First-principles data

Sc2TiZn (P4/mmm) / PBEsol (remark: without LO-TO splitting) / highest phonon wavenumber at q = 0 (without LO–TO splitting) 229 cm^-1
Ga5N4Sb (I-4m2) / MACE-MPA-0 (machine-learned potential) (remark: doubtful: it relaxed to a cell whose proportions differ from the given one's by over 8%) / formation energy from the elements -0.3 eV atom⁻¹
alpha-germanium telluride (R3m), applied [11-20]–[1-100] shear of +3.6% / PBEsol (remark: doubtful: the gap is so narrow that the bands may be crossed or inverted) / calculated band-gap energy 0.1 eV; vs measured: unstrained GeTe (R3m): optical gap = 0.8 eV (crystalline, approximate absorption edge, probably Burstein-shifted above the true gap)
MoRuHg (I4mm) / LAK / average DOS within approximately ±0.2 eV of the Fermi level 0.694 states/eV per atom / average electron speed at the Fermi level 3.802 10⁵ m/s
Pb6CdS7 (I4/mmm) / PBEsol / formation energy from the elements -0.5 eV atom⁻¹
ScGa2N3 (Imm2) / PBEsol / m_e* 0.30 m_0
orthorhombic zinc silicon nitride (Pna2_1), biaxially strained by +1% in the (001) plane / HSE06 / calculated minimum vertical band gap 5.123 eV
Li5Cu (P4/mmm) / LAK / average DOS within approximately ±0.2 eV of the Fermi level 0.394 states/eV per atom
Na2InYIBr5 (P1), constrained to the Na2InSbIBr5 lattice / PBEsol / calculated minimum vertical band gap 2.952 eV
MgSnBr6 (R-3), +3% biaxial strain in the (0001) plane, other dimensions held / r²SCAN+D3(BJ) / calculated minimum vertical band gap 1.587 eV
CsRb5Au2C8N8 (P1) / r2SCAN / formation energy from the elements -0.3 eV atom⁻¹
InGaAlN3 (Cm) / PBEsol / m_e* 0.16 m_0
Sr2CuZn (Amm2) / vdW-DF2 / volume per atom 32 Å³/atom
InGa3AsBi3 (Amm2), biaxially strained by -0.5% in the (001) plane / LDA / ΔE vs. the undeformed cell 0.347 meV/atom / direction-averaged in-plane stress σ_ip (positive for tension) -0.342 GPa
TiRuAl5 (P4/mmm) / PET-OMAD-S (machine-learned potential) (remark: without LO-TO splitting) / highest phonon wavenumber at q = 0 (without LO–TO splitting) 370 cm^-1
TiNb2C2 (Immm) / r²SCAN+rVV10 / volume per atom 13 Å³/atom